{"formula": "MoSSe", "case": "freestanding sheet, in-plane εxx = εyy = +3%", "xc": "WC", "direction-averaged hole mass mh (harmonic mean) [m0]": 2.289, "total energy per atom referenced to zero strain [meV per atom]": 23.84, "average in-plane stress σ2D (+ tensile, − compressive) [N/m]": 4.198}
{"formula": "Zn6SSe5", "sg": "P3m1", "xc": "GGA-PBEsol", "direction-averaged hole mass mh (harmonic mean) [m0]": 0.285}